DFT results

compound	space group	case	theory	result	experimental value
rhombohedral ordered HgS₀.₄Se₀.₆	R3m, rhombohedral	-	PBEsol	lowest optical phonon frequency at Γ (imaginary shown as negative) 17.36 1/cm	-
orthorhombic Ni₅Ta	Cmmm, orthorhombic	-0.75% (001) biaxial strain	PBEsol	lowest optical phonon frequency at Γ (imaginary shown as negative) 152.0 1/cm	-
monoclinic Sb₂O₃	P2₁/c, monoclinic	-	HSE06+D3(BJ)	lowest optical phonon frequency at Γ (imaginary shown as negative) 23.92 1/cm	-
trigonal ZnS	P3m1, trigonal	+2.4% (0001) biaxial strain	PBEsol	lowest optical phonon frequency at Γ (imaginary shown as negative) 33.55 1/cm; average electronic part of the relative permittivity 6.084; mean long-wavelength refractive index 2.466; ne − no -0.026	unstrained ZnS (wurtzite, P63mc): size of the birefringence 0.004 (single crystal, at 1400 nm); unstrained ZnS (zincblende, F-43m): electronic permittivity 5.35; unstrained ZnS (β, cubic, F-43m): refractive index 2.368 (single crystal, at 589 nm)
trigonal TiSb₂Rh₉	P3̄m1, trigonal	using the TiV₂Rh₉ cell parameters	PET-OMAD-S (machine-learned potential)	lowest optical phonon frequency at Γ (imaginary shown as negative) 96.52 1/cm	-
tetragonal W₂Ca₃P₆	I4/mmm, tetragonal	-	r2SCAN	lowest optical phonon frequency at Γ (imaginary shown as negative) -169.2 1/cm	-
orthorhombic Au₄PtBa	Cmmm, orthorhombic	external pressure of 2 GPa	SevenNet-0 (machine-learned potential)	lowest optical phonon frequency at Γ (imaginary shown as negative) 23.25 1/cm	-
monoclinic CsO₃	P2₁, monoclinic	using the RbO₃ cell parameters	r2SCAN	lowest optical phonon frequency at Γ (imaginary shown as negative) -95.03 1/cm	-